Simulation summary

Task: estimate the PET-MAD-S 1.6 (machine-learned potential) result for monoclinic GeSiTaZr in Pm.
Answer: atomic volume 16.8 Å3/atom

Task: estimate the CHGNet 0.3.0 (machine-learned potential) result for monoclinic HfSi2Ti in P21/m.
Answer: atomic volume 16.1 Å3/atom